First-principles data

α-alumina (#167), N dopant on an O site (N(O)), charge 0, spin 1/2, about C2 symmetry, nucleus: N with 4 Al at 1.89 to 2.02 Å, part of the defect and with the most spin by HSE06 hybrid DFT → nitrogen-14 hyperfine interaction tensor eigenvalue closest to zero -19.2 MHz, ¹⁴N HFC principal value A_ii (second largest in magnitude) -19.3 MHz, ¹⁴N hyperfine A-tensor eigenvalue with the largest absolute value 95.7 MHz, part of the ¹⁴N hyperfine constant a_iso due to core-electron spin polarization -37.3 MHz
boron nitride (BN) (#216), N interstitial (N(i)), charge +1, spin 1, about D2d symmetry, nucleus: N with 4 B at 1.52 to 1.58 Å, 2.25 Å from the atom with the most spin, mean of 8 alike by HSE06 hybrid DFT → nitrogen-14 hyperfine interaction tensor eigenvalue closest to zero 3.10 MHz, ¹⁴N HFC principal value A_ii (second largest in magnitude) 3.13 MHz, ¹⁴N hyperfine A-tensor eigenvalue with the largest absolute value 7.17 MHz, part of the ¹⁴N hyperfine constant a_iso due to core-electron spin polarization -1.04 MHz
β-Si3N4 (P63/m), N on Si's site, charge -2, spin 1/2, about C1 symmetry, nucleus: N with 2 Si at 1.61 to 1.62 Å, 2.58 Å from the atom with the most spin by HSE06 hybrid DFT → nitrogen-14 hyperfine interaction tensor eigenvalue closest to zero 4.78 MHz, ¹⁴N HFC principal value A_ii (second largest in magnitude) 4.84 MHz, ¹⁴N hyperfine A-tensor eigenvalue with the largest absolute value 9.35 MHz, part of the ¹⁴N hyperfine constant a_iso due to core-electron spin polarization -1.18 MHz
monoclinic hafnium oxide (#14), H–N defect pair (H(i)–N(O)), charge +1, spin 1/2, on the O site with 3 Hf at a mean 2.08 Å, about C1 symmetry, nucleus: N with 1 H at 1.03 Å and 3 Hf at 2.17 to 2.50 Å, part of the defect and with the most spin by HSE06 hybrid DFT (remark: this charge is never the stable one) → nitrogen-14 hyperfine interaction tensor eigenvalue closest to zero -12.3 MHz, ¹⁴N HFC principal value A_ii (second largest in magnitude) -13.0 MHz, ¹⁴N hyperfine A-tensor eigenvalue with the largest absolute value 97.2 MHz, part of the ¹⁴N hyperfine constant a_iso due to core-electron spin polarization -36.4 MHz
aluminum nitride (AlN), N vacancy (V(N)), charge -2, spin 1/2, about Cs symmetry, nucleus: N with 4 Al at 1.85 to 2.04 Å, 2.04 Å from the atom with the most spin by HSE06 hybrid DFT → nitrogen-14 hyperfine interaction tensor eigenvalue closest to zero 13.1 MHz, ¹⁴N HFC principal value A_ii (second largest in magnitude) 14.2 MHz, ¹⁴N hyperfine A-tensor eigenvalue with the largest absolute value 16.7 MHz, part of the ¹⁴N hyperfine constant a_iso due to core-electron spin polarization -1.08 MHz
HfSiO4 (I41/amd), N on O's site next to a vacancy of O, charge 0, spin 1/2, about Cs symmetry, nucleus: N with 1 Si at 1.63 Å and 2 Hf at 2.11 Å, part of the defect, 1.63 Å from the atom with the most spin by HSE06 hybrid DFT (remark: this charge is never the stable one) → nitrogen-14 hyperfine interaction tensor eigenvalue closest to zero 10.0 MHz, ¹⁴N HFC principal value A_ii (second largest in magnitude) 10.5 MHz, ¹⁴N hyperfine A-tensor eigenvalue with the largest absolute value 29.7 MHz, part of the ¹⁴N hyperfine constant a_iso due to core-electron spin polarization -5.93 MHz
gallium nitride (GaN), Ni interstitial defect (Ni(i)), charge +1, spin 1/2, about Cs symmetry, nucleus: N with 1 Ni at 1.92 Å and 4 Ga at 1.93 to 2.10 Å, 1.92 Å from the atom with the most spin by HSE06 hybrid DFT → nitrogen-14 hyperfine interaction tensor eigenvalue closest to zero -0.64 MHz, ¹⁴N HFC principal value A_ii (second largest in magnitude) 0.82 MHz, ¹⁴N hyperfine A-tensor eigenvalue with the largest absolute value 9.99 MHz, part of the ¹⁴N hyperfine constant a_iso due to core-electron spin polarization -3.38 MHz
InGaZnO4 (P2/m), Ga on Zn's site next to N on O's site, Ga and Zn ordered in rows, charge +1, spin 1/2, on the O site with 2 Ga and 2 Zn at a mean 2.03 Å, about Cs symmetry, nucleus: N with 3 Ga at 1.93 to 1.96 Å, part of the defect and with the most spin by HSE06 hybrid DFT → nitrogen-14 hyperfine interaction tensor eigenvalue closest to zero -6.62 MHz, ¹⁴N HFC principal value A_ii (second largest in magnitude) -6.72 MHz, ¹⁴N hyperfine A-tensor eigenvalue with the largest absolute value 113 MHz, part of the ¹⁴N hyperfine constant a_iso due to core-electron spin polarization -40.7 MHz
α-quartz silica, N–N defect pair (N(O)–N(O)), charge -1, spin 1/2, about C1 symmetry, nucleus: N with 2 Si at 1.63 to 1.64 Å, part of the defect, 2.68 Å from the atom with the most spin by HSE06 hybrid DFT (remark: HSE06, which gave the structure, may spread the hole too far) → nitrogen-14 hyperfine interaction tensor eigenvalue closest to zero -10.3 MHz, ¹⁴N HFC principal value A_ii (second largest in magnitude) -11.0 MHz, ¹⁴N hyperfine A-tensor eigenvalue with the largest absolute value 43.8 MHz, part of the ¹⁴N hyperfine constant a_iso due to core-electron spin polarization -18.2 MHz
Si2N2O (Cmc21), vacancy of O next to a vacancy of O, charge -1, spin 1/2, about Cs symmetry, nucleus: N with 3 Si at 1.72 to 1.83 Å, 1.83 Å from the atom with the most spin, mean of 2 alike by HSE06 hybrid DFT → nitrogen-14 hyperfine interaction tensor eigenvalue closest to zero 15.2 MHz, ¹⁴N HFC principal value A_ii (second largest in magnitude) 15.4 MHz, ¹⁴N hyperfine A-tensor eigenvalue with the largest absolute value 17.8 MHz, part of the ¹⁴N hyperfine constant a_iso due to core-electron spin polarization -0.50 MHz
beta-gallium oxide, H–N defect pair (H(i)–N(O)), charge +1, spin 1/2, on the O site with 3 Ga at a mean 1.87 Å, about C1 symmetry, nucleus: N with 3 Ga at 1.87 to 1.96 Å, part of the defect and with the most spin by HSE06 hybrid DFT (remark: this charge is never the stable one) → nitrogen-14 hyperfine interaction tensor eigenvalue closest to zero -7.47 MHz, ¹⁴N HFC principal value A_ii (second largest in magnitude) -7.52 MHz, ¹⁴N hyperfine A-tensor eigenvalue with the largest absolute value 117 MHz, part of the ¹⁴N hyperfine constant a_iso due to core-electron spin polarization -42.0 MHz
diamond cubic Si (Fd-3m), N on Si's site next to Sn on Si's site, charge 0, spin 1/2, about C3v symmetry, nucleus: N with 3 Si at 1.86 to 1.87 Å, part of the defect, 2.84 Å from the atom with the most spin by HSE06 hybrid DFT → nitrogen-14 hyperfine interaction tensor eigenvalue closest to zero 79.4 MHz, ¹⁴N HFC principal value A_ii (second largest in magnitude) 79.4 MHz, ¹⁴N hyperfine A-tensor eigenvalue with the largest absolute value 90.7 MHz, part of the ¹⁴N hyperfine constant a_iso due to core-electron spin polarization -2.22 MHz
zinc oxide (ZnO), N dopant on an O site (N(O)), charge 0, spin 1/2, about Cs symmetry, nucleus: N with 4 Zn at 1.96 to 2.01 Å, part of the defect and with the most spin by HSE06 hybrid DFT (remark: its structure isn't quite that of the measured centre) → nitrogen-14 hyperfine interaction tensor eigenvalue closest to zero -12.7 MHz, ¹⁴N HFC principal value A_ii (second largest in magnitude) -12.7 MHz, ¹⁴N hyperfine A-tensor eigenvalue with the largest absolute value 83.4 MHz, part of the ¹⁴N hyperfine constant a_iso due to core-electron spin polarization -33.0 MHz